First-principles data

Compound; Space group; System; Functional; Remark; Formation enthalpy [eV]
WNb2Si3C6; P3m1, No. 156; neutral carbon monovacancy (VC) (site 5 of 6), 48-atom cell, μi = μi(pure element); hybrid DFT (HSE06); doubtful: it includes the strain energy of another functional's geometry; 0.97